Simulation summary

| formula | space group | method | result |
|---|---|---|---|
| SiP4H8 | P2_1/c, no. 14 | r²SCAN+rVV10 | formation energy -0.04 eV atom⁻¹ |
| PtI3Br | Cc, no. 9 | r²SCAN+rVV10 | per-atom electron population of the occupied Pt(5d) states 8.5; platinum 5d band centre (filled states only, valence band top at zero) -4.02 eV; per-atom electron population of the occupied I(5p) states 5.0; iodine 5p band centre (filled states only, valence band top at zero) -2.47 eV; per-atom electron population of the occupied Br(4p) states 5.4; bromine 4p band centre (filled states only, valence band top at zero) -1.89 eV |